First-principles data

Compound; Symmetry; Functional; Remark; Energy relative to the ordered I-42d structure [meV atom⁻¹]
In₂SnSe; Amm2, #38; BEEF-vdW; doubtful: it includes the strain energy of another functional's geometry; 33.11
cadmium tin diarsenide (CdSnAs₂); Pmm2, #25; GGA-PBEsol; -; 20.99